First-principles data

Calculations on K2CuMnBr6 in No. 87 with r2SCAN+U+rVV10 shifted to the HSE06 gap yield a theoretical onset above band gap of 0.24 eV, an onset of direct absorption at 10 per μm of 1.56 eV, a direct absorption at 589 nm of 29 per μm and an efficiency of an ideal solar cell 0.5 μm thick by direct absorption of 25.7 %. Calculations on Li3US4 in No. 13 with r2SCAN shifted to the HSE06 gap yield a theoretical onset above band gap of 0.39 eV, an onset of direct absorption at 10 per μm of 3.12 eV, a direct absorption at 589 nm of 0.00 per μm and an efficiency of an ideal solar cell 0.5 μm thick by direct absorption of 8.6 %.